## beta-Ga2O3 (C2/m), Ca on Ga's site next to F on O's site, charge +1, spin 1/2, on the O site with 3 Ga at a mean 1.91 Å and the Ga site with 6 O at a mean 2.00 Å, about C1 symmetry, nucleus: O with 2 Ga at 1.90 to 2.07 Å and 1 Ca at 2.31 Å, with the most spin
PBEsol on HSE06 geometries results
isotropic ¹⁷O hyperfine constant A$_{iso}$: -24.6 MHz
¹⁷O dipolar hyperfine coupling T (A∥ = a$_{iso}$ + 2T): -75.1 MHz
¹⁷O nuclear quadrupole coupling e²Qq/h: -6.80 MHz
spin density integrated over the atom's Voronoi cell: 0.514 electrons

## (110)-oriented rutile TiO$_{2}$ whose fluorinated surface holds 5.2 terminal and 5.2 bridging F ligands per square nanometre, etch step *TiF + *O + HF(g) + H2O(g) → *TiF-F + *O-H + H2O(g) (HF splitting its H-F bond over TiF and O, with H2O as the proton's relay), lateral cell area of 1.15 nm²
ωB97M-V//r2SCAN+rVV10 results
remark: not checked against measurements; a better way to the gas may need less; sensitive to the slab's thickness; the product is barely a minimum; the surface is metastable, as it has a lower form
ΔE$_{des}$ of the gaseous product: 0.58 eV

## titanium trialuminide (Al$_{3}$Ti) (I4/mmm), isolated 1.83 nm thick (112) slab, D0₂₂ (tI8) phase, 8-atomic-layer film, temperature 300 K, current flowing along [11$\bar{1}$]
RPBE on rescaled r2SCAN geometries results
remark: not checked against measurements; functionals differ widely on its moments
ballistic conductance per unit width: 8.61 G₀/nm
ballistic electrical conductance divided by cross-section area: 0.360 ×10¹⁵ S/m²
ballistic G/A as a fraction of the bulk value: 0.716
σ/σ$_{bulk}$ (same constant τ): 0.441

## amorphous Ga-Zn mixed oxide with a molar Ga-to-Zn ratio of 5:1, Ga atom (bonded to 4 O; 3.03 Å from the defect) at interstitial H (charge +1; as a hydroxyl; nearest metals Ga at 2.4 Å, Ga at 2.5 Å, Ga at 2.9 Å, Ga at 3.0 Å and Ga at 3.0 Å)
r²SCAN results
remark: such values missed their lab check; a learned potential made the glass
⁷¹Ga quadrupolar coupling constant C_Q: -24.9 MHz
EFG asymmetry parameter η: 0.82

## cassiterite (tin(IV) oxide), tantalum–vacancy defect pair (Ta$_{\mathrm{Sn}}$–V$_{\mathrm{Sn}}$), charge -2, spin 1/2, about C1 symmetry, nucleus: Sn with 6 O at 1.97 to 2.10 Å, 5.07 Å from the atom with the most spin
PBEsol on HSE06 geometries results
spin density integrated over the atom's Voronoi cell: 0.000 electrons

## reaction of Ta(OH)Cl$_{4}$ with H$_{2}$O to form Ta(OH)$_{2}$Cl$_{3}$ and HCl in the gas phase
r2SCAN-D4//ωB97X-D3(BJ) results
remark: the same calculation in ωB97M-V missed its lab check on activation energies; the saddle lies below the separated products
ΔH‡ (298 K, singlet path, vs. separated reactants): -9.3 kJ mol⁻¹

## TaCl$_{5}$ adsorbed on the clean Al(111) surface, coverage 0.91 × 10¹⁴ cm⁻², molecular state
r2SCAN+rVV10 results
remark: some Bader basins are ill defined
Bader net charge on the adsorbed molecule or its fragments: -1.88 e

## F-43m InSb containing 9.0×10²⁰ cm⁻³ of C_Sb defects (6.25% of Sb sites), without spin-orbit coupling, r2SCAN+rVV10 cell size and shape kept as before doping, periodically spaced neutral dopants
r²SCAN results
remark: not checked against measurements; the doped cell's gap is inverted
energy difference between the valence band edge and the Fermi level (E$_{v}$ − E$_{F}$): 0.265 eV
distance of the Fermi level below the bottom of the conduction band: 0.034 eV

## SnS-type Janus monolayer Sn$_{2}$SeTe having Sn–Se atoms on the top face and Sn–Te atoms on the bottom face, displacement switched to the zigzag direction, polar lattice kept
PBEsol results
remark: not checked against measurements
energy relative to the polar phase: 7.01 meV per 4-atom cell

## amorphous Ga-Zn mixed oxide with a molar Ga-to-Zn ratio of 1:5, O atom (bonded to 4 Zn; 2.94 Å from the defect) at an O vacancy holding one H (charge +1; as H on metal; the missing O was bonded to 5 Zn; nearest metals Zn at 1.9 Å, Zn at 2.3 Å, Zn at 2.3 Å, Zn at 2.4 Å and Zn at 2.7 Å)
HSE06 on r2SCAN geometries results
remark: such values missed their lab check; a learned potential made the glass
¹⁷O quadrupolar coupling constant C_Q: -0.59 MHz

## amorphous In-Zn mixed oxide with a molar In-to-Zn ratio of 1:2, Zn atom (bonded to 4 O; 2.46 Å from the defect) at an O vacancy holding two H (charge 0; as two H on metals; the missing O was bonded to 2 In and 1 Zn; nearest metals Zn at 1.8 Å, In at 1.9 Å, In at 2.4 Å, In at 3.1 Å and Zn at 3.6 Å)
r²SCAN results
remark: such values missed their lab check; a learned potential made the glass
⁶⁷Zn NQCC (C_Q): -18.4 MHz
EFG asymmetry parameter η: 0.39

## amorphous In-Ga-Zn oxide (In:Ga:Zn = 3:1:1), O atom (bonded to 2 In, 1 Ga and 1 Zn; 3.65 Å from the defect) at interstitial H (charge +1; as a hydroxyl; nearest metals In at 2.6 Å, In at 2.6 Å, In at 2.6 Å, Ga at 2.7 Å and In at 2.8 Å)
LAK on r2SCAN geometries results
remark: such values missed their lab check; a learned potential made the glass; includes a lasting rearrangement of the glass
¹⁷O quadrupolar coupling constant C_Q: 2.15 MHz